Simulation summary

With r²SCAN+rVV10 with HSE06 band edges, we obtain for YRh₂(110) [Fd-3m] deposited on HgCdTe₂(112) [P-4m2] [zincblende (110)] (remark: this method failed a lab check: a barrier's change between two metals on one substrate) a Φ_Bn of -0.20 eV and a Φ_Bp of 0.63 eV.
With r²SCAN with hybrid band edges, we obtain for an a-In₀.₇Er₀.₃O₁.₅/GaN gate stack (remark: a learned potential made the glass; this method failed a lab check: barrier for electrons; 4f levels left out) a CBO (barrier for electrons) of -1.165 eV.
With r²SCAN+rVV10 with HSE06 band edges, we obtain for Rh(111)/CaO(110) a Φ_Bn of 2.50 eV.
With r²SCAN+rVV10 with HSE06 band edges, we obtain for RuO₂(110) [P4₂/mnm] deposited on SrNiF₆(11-20) [R-3m] (remark: this method failed a lab check: a barrier's change between two metals on one substrate) a Φ_Bn of 0.55 eV and a Φ_Bp of 3.29 eV.
With r²SCAN with HSE06 band edges, we obtain for VB2 on InGaP2(001) (remark: this method failed its lab check) a Φ_Bn of 0.76 eV and a Φ_Bp of 0.98 eV.
Calculations on Sb(0001) on TiO2-ended BaTiO3(001) (cubic perovskite structure) with r²SCAN+rVV10 with HSE06 band edges yield a Φ_Bn of 0.56 eV.
Calculations on amorphous Tm0.7Al0.3O0.91N0.39 on SiGe3 with r²SCAN with hybrid band edges (remark: a learned potential made the glass; this method failed its lab check; 4f levels left out) yield a CBO (barrier for electrons) of 2.014 eV and a VBO (barrier for holes) of 1.37 eV.
Calculations on the LaSi₂/3C-SiC(110) metal-semiconductor junction with r²SCAN with HSE06 band edges (remark: this method failed its lab check) yield a Φ_Bn of 0.37 eV and a Φ_Bp of 1.85 eV.